Calculated properties

Compound & Symmetry & Case & Method & Remark & Result \\
\hline
tetragonal YOF & - & S substitutional on F & HSE06 hybrid DFT & - & transition level above valence band (+2/+1) 0.67 eV; transition level below conduction band (+2/+1) 5.97 eV; transition level above valence band (+1/-1) 2.10 eV; transition level below conduction band (+1/-1) 4.53 eV \\
InWO4(010) surface & Cmmm & top layer O, then InWO2 & r2SCAN+U & - & filled surface states above valence top 0.74 eV; empty surface states below conduction bottom 0.25 eV; tensile surface stress averaged over directions 2.0 N/m \\
Nb2NiRuSn2 & I-42d & Ru vacancy & r2SCAN with HSE06 band edges & - & transition level above valence band (+2/+1) 0.54 eV; transition level below conduction band (+2/+1) 0.03 eV; transition level above valence band (+1/0) 0.56 eV; transition level below conduction band (+1/0) 0.01 eV \\
VSe & P6_3/mmc & - & r2SCAN meta-GGA & - & calculated band gap 1.3 eV \\
Mg3VO4 & Cmmm & neutral O vacancy, site 4h at 0.24 0 0.5, O-rich & r2SCAN+U & - & change of net moment 0.0 μB \\
Ba(OH)Br(100) surface & Pnma & top layer Br, then O, from the bulk band edges & r2SCAN meta-GGA & - & ionization energy 7.1 eV \\
La2O2Se(01-11) surface & P-3m1 & top layer O, then La, from the bulk band edges & HSE06 hybrid DFT & - & electron affinity 1.9 eV \\
KCu4AsS4 & P2_1 & small electron polaron & r2SCAN meta-GGA & no self-trapped carrier was found & trapping energy 0.00 eV \\
baddeleyite-type HfO2 & - & Sr substitutional on Hf complexed with an In substitutional on Hf & HSE06 hybrid DFT & - & net spin moment (charge -3) 0 μB \\
Y4C7 & P2_1/c & N substitutional on C, site 4e at 0.21 0.12 0.95 & HSE06 hybrid DFT & - & transition level above valence band (+1/0) 1.17 eV; transition level below conduction band (+1/0) 0.01 eV \\
AgCd2InS4(101) surface & I-42m & top layer half a layer of Ag, then S & r2SCAN+rVV10 & - & outer atoms move out from slab middle (Ag) -1.03 Å \\
monoclinic Y2O3(010) surface & - & top layer Y2O3, then Y2O3, from the bulk band edges & r2SCAN meta-GGA & - & ionization energy 5.0 eV \\